DFT results

CuNiPd2 [P4/mmm]
functional: r²SCAN
Vzz(Ni): 3.76 ×10²¹ V/m²
ηQ(Ni): 0.00
Ni quadrupolar coupling magnitude: 14.7 MHz
highest ν_NQR(Ni): 7.36 MHz
Vzz(Pd): -2.12 ×10²¹ V/m²
ηQ(Pd): 0.27

Al3Ni4V [P4/mmm]
functional: r²SCAN
Vzz(V): -1.58 ×10²¹ V/m²
ηQ(V): 0.00
V quadrupolar coupling magnitude: 1.99 MHz
highest ν_NQR(V): 0.426 MHz
Vzz(Ni): -0.70 ×10²¹ V/m²
ηQ(Ni): 0.87

La4IrIn2 [C2/m]
functional: r²SCAN
Vzz(In): 8.62 ×10²¹ V/m²
ηQ(In): 0.34
In quadrupolar coupling magnitude: 161 MHz
highest ν_NQR(In): 26.6 MHz

CoGa2Y [Pnma]
functional: r²SCAN
Vzz(Y): -6.41 ×10²¹ V/m²
ηQ(Y): 0.99
Vzz(Co): -1.81 ×10²¹ V/m²
ηQ(Co): 0.91
Co quadrupolar coupling magnitude: 18.3 MHz
highest ν_NQR(Co): 3.58 MHz

GeMn2MoN [P4/mbm]
functional: r²SCAN
Vzz(N): -2.11 ×10²¹ V/m²
ηQ(N): 0.00
N quadrupolar coupling magnitude: 1.04 MHz
highest ν_NQR(N): 0.781 MHz

GdNb2O6 [P-1]
functional: r²SCAN
Vzz(Gd): 16.6 ×10²¹ V/m²
ηQ(Gd): 0.76
Gd quadrupolar coupling magnitude: 510 MHz
highest ν_NQR(Gd): 278 MHz

titanium borate [C2/c]
functional: r2SCAN+U
Vzz(Ti): 7.38 ×10²¹ V/m²
ηQ(Ti): 0.33
Ti quadrupolar coupling magnitude: 44.1 MHz
highest ν_NQR(Ti): 9.34 MHz
Vzz(B): 2.80 ×10²¹ V/m²
ηQ(B): 0.01

Cl6MgNiRb [C2]
functional: r2SCAN+U+rVV10
Vzz(Rb): -4.00 ×10²¹ V/m²
ηQ(Rb): 0.16
Rb quadrupolar coupling magnitude: 12.9 MHz
highest ν_NQR(Rb): 6.48 MHz
Vzz(Mg): 0.66 ×10²¹ V/m²
ηQ(Mg): 0.83

Ba4Bi4Ga [P42/nmc]
functional: r2SCAN+rVV10
Vzz(Ba): -3.37 ×10²¹ V/m²
ηQ(Ba): 0.80
Ba quadrupolar coupling magnitude: 19.2 MHz
highest ν_NQR(Ba): 10.6 MHz
Vzz(Ga): 0.61 ×10²¹ V/m²
ηQ(Ga): 0.00

B2Co5Sc2Si [P4/mbm]
functional: r²SCAN
Vzz(B): 0.09 ×10²¹ V/m²
ηQ(B): 0.90
B quadrupolar coupling magnitude: 0.091 MHz
highest ν_NQR(B): 0.051 MHz

Bi5SeY6 [C2/m]
functional: r2SCAN+rVV10
Vzz(Se): 0.35 ×10²¹ V/m²
ηQ(Se): 0.48

FeInGaO4 [Imma]
functional: r2SCAN+U
Vzz(Ga): -1.53 ×10²¹ V/m²
ηQ(Ga): 0.88
Ga quadrupolar coupling magnitude: 6.35 MHz
highest ν_NQR(Ga): 3.56 MHz

CoF9Rb3Zn2 [P-3m1]
functional: r2SCAN+U
Vzz(Zn): -0.025 ×10²¹ V/m²
ηQ(Zn): 0.23
Zn quadrupolar coupling magnitude: 0.073 MHz
highest ν_NQR(Zn): 0.022 MHz
Vzz(Co): 9.07 ×10²¹ V/m²
ηQ(Co): 0.00

CsH2IS [Pmma]
functional: r2SCAN+rVV10
Vzz(I): -3.25 ×10²¹ V/m²
ηQ(I): 0.73
I quadrupolar coupling magnitude: 54.1 MHz
highest ν_NQR(I): 15.0 MHz

Cs2F7Ni2Tl [I4/mmm]
functional: r2SCAN+U
Vzz(Cs): 3.96 ×10²¹ V/m²
ηQ(Cs): 0.00
Cs quadrupolar coupling magnitude: 0.328 MHz
highest ν_NQR(Cs): 0.070 MHz
Vzz(Tl): -0.167 ×10²¹ V/m²
ηQ(Tl): 0.00

Al6Ba4Sr [P-6m2]
functional: r²SCAN
Vzz(Sr): -1.74 ×10²¹ V/m²
ηQ(Sr): 0.00
Sr quadrupolar coupling magnitude: 12.9 MHz
highest ν_NQR(Sr): 2.14 MHz